Simulation summary

- Ir (Fm-3m, #225), freestanding 0.67 nm (111) film, 3 atomic planes, ordered array of 7.8 Cl adatoms per nm² on the upper surface, at 300 K, current flow in the [10-1] direction: r2SCAN (remark: not checked against measurements; the adsorbed atoms are so close that they probably repel and overlap) width-normalised ballistic conductance for a chemical potential shift of -0.2 eV 13.5 G₀/nm, width-normalised ballistic conductance for a chemical potential shift of -0.1 eV 13.3 G₀/nm, width-normalised ballistic conductance for a chemical potential shift of +0.1 eV 13.5 G₀/nm, width-normalised ballistic conductance for a chemical potential shift of +0.2 eV 13.8 G₀/nm
- RuAl (Pm-3m), free-standing 1.12 nm thick (111) film, 13 atomic layers, both faces Al-terminated, with 6.5 N atoms/nm² adsorbed in an ordered layer on the top face, 300 K, current along [1-21]: PBEsol on rescaled r2SCAN geometries (remark: not checked against measurements) width-normalised ballistic conductance for a chemical potential shift of -0.2 eV 11.0 G₀/nm, width-normalised ballistic conductance for a chemical potential shift of -0.1 eV 9.51 G₀/nm, width-normalised ballistic conductance for a chemical potential shift of +0.1 eV 7.50 G₀/nm, width-normalised ballistic conductance for a chemical potential shift of +0.2 eV 6.08 G₀/nm
- AlRh (Pm-3m, #221), freestanding 0.63 nm (110) film, [1-10] transport, 3 ML slab, 300 K: PBEsol + non-self-consistent spin-orbit coupling on rescaled r2SCAN geometries (remark: not checked against measurements) width-normalised ballistic conductance for a chemical potential shift of -0.2 eV 4.32 G₀/nm, width-normalised ballistic conductance for a chemical potential shift of -0.1 eV 4.74 G₀/nm, width-normalised ballistic conductance for a chemical potential shift of +0.1 eV 5.63 G₀/nm, width-normalised ballistic conductance for a chemical potential shift of +0.2 eV 6.62 G₀/nm
- Au (Fm-3m), free-standing 0.24 nm thick (111) film, 1 atomic layer, 300 K, current along [10-1]: PBEsol on rescaled r2SCAN geometries (remark: not checked against measurements) width-normalised ballistic conductance for a chemical potential shift of -0.2 eV 2.98 G₀/nm, width-normalised ballistic conductance for a chemical potential shift of -0.1 eV 3.13 G₀/nm, width-normalised ballistic conductance for a chemical potential shift of +0.1 eV 3.21 G₀/nm, width-normalised ballistic conductance for a chemical potential shift of +0.2 eV 3.25 G₀/nm
- ScAl₃ (Pm-3m, #221), freestanding 0.72 nm (110) film, 5 atomic planes, Al termination on each side, ordered F adsorption on the top surface at 4.2 atoms nm⁻², [001] transport at 300 K: r2SCAN (remark: not checked against measurements) width-normalised ballistic conductance for a chemical potential shift of -0.2 eV 5.58 G₀/nm, width-normalised ballistic conductance for a chemical potential shift of -0.1 eV 6.08 G₀/nm, width-normalised ballistic conductance for a chemical potential shift of +0.1 eV 5.95 G₀/nm, width-normalised ballistic conductance for a chemical potential shift of +0.2 eV 5.27 G₀/nm
- MoP (P-6m2, #187), freestanding 1.12 nm (10-10) film, 8 atomic layers thick, different top and bottom surfaces, ordered adsorption of F (9.7 atoms/nm²) on the P-terminated top only, conduction along [1-210] at 300 K: RPBE on rescaled r2SCAN geometries (remark: not checked against measurements) width-normalised ballistic conductance for a chemical potential shift of -0.2 eV 8.65 G₀/nm, width-normalised ballistic conductance for a chemical potential shift of -0.1 eV 8.12 G₀/nm, width-normalised ballistic conductance for a chemical potential shift of +0.1 eV 8.07 G₀/nm, width-normalised ballistic conductance for a chemical potential shift of +0.2 eV 8.17 G₀/nm
- AlNi (Pm-3m, #221), freestanding 0.61 nm (110) film, 3 atomic planes, ordered array of 8.6 N adatoms per nm² on the upper surface, at 300 K, current flow in the [001] direction: r2SCAN (remark: not checked against measurements; the adsorbed layer is unstable against desorbing as molecules) width-normalised ballistic conductance for a chemical potential shift of -0.2 eV 5.02 G₀/nm, width-normalised ballistic conductance for a chemical potential shift of -0.1 eV 4.65 G₀/nm, width-normalised ballistic conductance for a chemical potential shift of +0.1 eV 6.45 G₀/nm, width-normalised ballistic conductance for a chemical potential shift of +0.2 eV 6.29 G₀/nm
- MoSi2 (I4/mmm), free-standing 0.39 nm thick (001) film, 3 atomic layers, both faces Si-terminated and cut 1.29 Å above the next Mo layer, 300 K, current along [010]: PBEsol on rescaled r2SCAN geometries (remark: not checked against measurements; the relaxation wasn't fully converged; functionals differ widely on its moments) width-normalised ballistic conductance for a chemical potential shift of -0.2 eV 7.24 G₀/nm, width-normalised ballistic conductance for a chemical potential shift of -0.1 eV 7.68 G₀/nm, width-normalised ballistic conductance for a chemical potential shift of +0.1 eV 8.22 G₀/nm, width-normalised ballistic conductance for a chemical potential shift of +0.2 eV 6.82 G₀/nm
- TiN (Fm-3m), free-standing 0.37 nm thick (111) film, 3 atomic layers, both faces Ti-terminated, 300 K, current along [10-1]: RPBE on rescaled r2SCAN geometries (remark: not checked against measurements) width-normalized ballistic conductance 5.66 G₀/nm, area-normalized ballistic conductance 1.18 ×10¹⁵ S/m², Sharvin conductance per unit area relative to the bulk value 0.963, electrical conductivity normalized to the bulk value for the same constant relaxation time 0.355, relative contribution of the higher-conductance spin channel to the ballistic conductance 50 %
- Mo (Im-3m, #229), freestanding 2.23 nm (110) film, [001] transport, 10 ML slab, 300 K: PBEsol on rescaled r2SCAN geometries (remark: not checked against measurements) width-normalised ballistic conductance for a chemical potential shift of -0.2 eV 38.1 G₀/nm, width-normalised ballistic conductance for a chemical potential shift of -0.1 eV 38.5 G₀/nm, width-normalised ballistic conductance for a chemical potential shift of +0.1 eV 39.6 G₀/nm, width-normalised ballistic conductance for a chemical potential shift of +0.2 eV 42.5 G₀/nm
- AlCo (Pm-3m, #221), freestanding 2.4 nm (110) film, [1-10] transport, 12 ML slab, 300 K: r2SCAN on rescaled PBEsol geometries (remark: not checked against measurements) width-normalized ballistic conductance 10.3 G₀/nm, area-normalized ballistic conductance 0.332 ×10¹⁵ S/m², Sharvin conductance per unit area relative to the bulk value 0.876, electrical conductivity normalized to the bulk value for the same constant relaxation time 0.695
- Co (Fm-3m), free-standing 1.8 nm thick (111) film, 9 atomic layers, 300 K, current along [10-1]: PBEsol (remark: not checked against measurements; a lower magnetic state may have been missed) width-normalized ballistic conductance 30.5 G₀/nm, area-normalized ballistic conductance 1.31 ×10¹⁵ S/m², Sharvin conductance per unit area relative to the bulk value 0.790, electrical conductivity normalized to the bulk value for the same constant relaxation time 0.786, majority-spin fraction of the ballistic conductance 40 %
- Ru (P63/mmc), free-standing 0.64 nm thick (0001) film, 3 atomic layers, with 7.9 F atoms/nm² adsorbed in an ordered layer on the top face, 300 K, current along [1-100]: PBEsol on rescaled r2SCAN geometries (remark: not checked against measurements) width-normalised ballistic conductance for a chemical potential shift of -0.2 eV 12.4 G₀/nm, width-normalised ballistic conductance for a chemical potential shift of -0.1 eV 12.1 G₀/nm, width-normalised ballistic conductance for a chemical potential shift of +0.1 eV 12.0 G₀/nm, width-normalised ballistic conductance for a chemical potential shift of +0.2 eV 11.9 G₀/nm
- WSi2 (I4/mmm), free-standing 0.68 nm thick (110) film, 3 atomic layers, with 5.6 N atoms/nm² adsorbed in an ordered layer on the top face, 300 K, current along [1-1-1]: r2SCAN (remark: not checked against measurements) width-normalized ballistic conductance 6.21 G₀/nm, area-normalized ballistic conductance 0.706 ×10¹⁵ S/m², Sharvin conductance per unit area relative to the bulk value 4.63, electrical conductivity normalized to the bulk value for the same constant relaxation time 2.17, G_bal/G_bal,clean along the same crystal direction 0.875
- Rh (Fm-3m, #225), freestanding 1.14 nm (100) film, 6 atomic planes, ordered array of 6.9 O adatoms per nm² on the upper surface, at 300 K, current flow in the [011] direction: PBEsol on rescaled r2SCAN geometries (remark: not checked against measurements) width-normalised ballistic conductance for a chemical potential shift of -0.2 eV 20.0 G₀/nm, width-normalised ballistic conductance for a chemical potential shift of -0.1 eV 19.8 G₀/nm, width-normalised ballistic conductance for a chemical potential shift of +0.1 eV 19.3 G₀/nm, width-normalised ballistic conductance for a chemical potential shift of +0.2 eV 20.0 G₀/nm
- Al (Fm-3m, #225), freestanding 0.69 nm (111) film, [1-21] transport, 3 ML slab, 300 K: PBEsol on rescaled r2SCAN geometries (remark: not checked against measurements) width-normalized ballistic conductance 11.4 G₀/nm, area-normalized ballistic conductance 1.27 ×10¹⁵ S/m², Sharvin conductance per unit area relative to the bulk value 0.844, electrical conductivity normalized to the bulk value for the same constant relaxation time 0.705